Q: What does B3LYP-D4/C-PCM give for the second intermediate in the aqueous cleavage of the Si-N bond of Si(NHSiH3)3-NH2 (a cluster model of silicon nitride) by OH⁻ with N(CH3)4⁺ (3 further explicit waters, etchant at 1 mol/L, its parts already together, associative path; at this point: adduct)?
A: The Si-N distance (bond to the leaving group) is 2.178 Å, the Si-O distance (new bond) is 1.659 Å and the angle between the new bond and the bond to the leaving group is 86 degrees.

Task: estimate the r2SCAN result for the Sb_{Ga} defect in zinc-blende GaP.
Answer: distance from the Sb atom to its nearest neighbour, P (charge 0) 2.55 Å, displacement of the Sb atom from the lattice site (charge 0) 0.62 Å, distance from the Sb atom to its nearest neighbour, P (charge -1) 2.57 Å and displacement of the Sb atom from the lattice site (charge -1) 0.79 Å

Task: estimate the r2SCAN + Boltzmann transport result for B2 RuGa (remark: this method missed its lab check).
Answer: phonon-limited resistivity at 295 K 10.3 μΩ cm, phonon-limited resistivity at 373 K 13.1 μΩ cm and phonon-limited resistivity at 673 K 23.6 μΩ cm

Q: What does CCSD(T)//PBE0-D3(BJ) give for the gas-phase reaction Ti(allyl)Cl3 → TiCl3 + allyl (remark: not checked against measurements; the program warned about an electronic state)?
A: The bond dissociation enthalpy at 298 K is 191.8 kJ/mol.

Task: estimate the RPBE on r2SCAN geometries result for substitutional B on the Ta site in amorphous Ta₄N₅ (site average) (remark: not checked against measurements; a learned potential made the glass; some hops don't start from their lowest state; sites were chosen for an easy hop of the host's atom).
Answer: barrier to hop into a neighbouring Ta vacancy 0.84 eV

Task: estimate the LDA result for vacancy-compensated Y-doped Pca2₁ ZrO₂, Y on 6.25% of cation sites and vacancies on 1.56% of O sites (epitaxially strained to the (001) plane of the polar phase at +2% biaxial strain, in its own lowest-energy orientation, single Zr₃₀Y₂O₆₃ SQS) (remark: not checked against measurements).
Answer: calculated band gap (counting any defect levels) 3.34 eV

Q: What does HSE06-D3(BJ)//r2SCAN+rVV10 give for the reaction Hf* + 4 F* + 3 Ga(NMe2)3(g) → Hf vacancy + HfF(NMe2)3(g) + 3 GaF(NMe2)2(g) at a top Hf atom (originally bonded to 5 F and 1 O) on amorphous HfO2 with 6.7 F per nm² (1.19 nm² cell) (remark: r2SCAN+rVV10 missed its lab check on which materials etch; one patch of a glass that a learned potential made; the surface is metastable, as it has a lower form)?
A: The overall reaction energy per atom removed is 5.20 eV.

Q: What does r2SCAN give for Cl on O's site next to interstitial H in alpha-Al2O3 (space group R-3c) (charge +2, C1 symmetry, local vibrational mode: the 2nd highest of 3, a bend or wag of H across its bond to O)?
A: The harmonic wavenumber is 1264 cm-1, the harmonic wavenumber (D in place of the defect's H) is 934 cm-1 and the harmonic wavenumber (¹⁸O in place of ¹⁶O at an O 0.99 Å from the defect's H) is 1262 cm-1.